Within r2SCAN+rVV10, AgHg₂GaS₄ (Pmn2₁) is found to have a magnetic moment per atom of 0.00 μ_B/atom.
Within DFT-HSE06, CdIn₃AsTe₄ (P1) is found to have a magnetic moment per atom of 0.00 μ_B/atom.
Within r2SCAN+rVV10, DySCl (P2₁/c) (remark: 4f moments left out) is found to have a magnetic moment per atom of 0.00 μ_B/atom.
Within DFT-r2SCAN, In₂Te₂Se (Cc) is found to have a magnetic moment per atom of 0.00 μ_B/atom.